{"formula": "AlVO4", "sg": "I-4", "case": "O vacancy", "xc": "hybrid DFT (HSE06)", "remark": "further charges may be stable", "(+/2+) defect level above the top of the valence band [eV]": 0.04, "(+/2+) defect level below the bottom of the conduction band [eV]": 4.98, "(0/+) defect level above the top of the valence band [eV]": 3.08, "(0/+) defect level below the bottom of the conduction band [eV]": 1.93, "(-/0) defect level above the top of the valence band [eV]": 5.01, "(-/0) defect level below the bottom of the conduction band [eV]": 0.01}
{"formula": "GeAt4O12", "sg": "P-1", "case": "At self-interstitial", "xc": "hybrid DFT (HSE06)", "(4+/5+) defect level above the top of the valence band [eV]": 0.92, "(4+/5+) defect level below the bottom of the conduction band [eV]": 2.38}